Calculations on InGaSe3 (Cc) with r²SCAN yield a mean bond length at the Ga site for 4-fold coordination of 2.436 Å.
With r²SCAN, we obtain for CsGaSe2 (C2/c) a mean bond length at the Ga site for 4-fold coordination of 2.420 Å.
Calculations on InAl2GaTeSe3 (Cm) with r2SCAN+D3(BJ) yield a mean bond length at the Ga site for 4-fold coordination of 2.543 Å and a mean bond length at the Al site for 4-fold coordination of 2.494 Å.
Calculations on Al3Ga5C2O8 (P1) with r²SCAN yield a mean bond length at the Ga site for 4-fold coordination of 1.908 Å.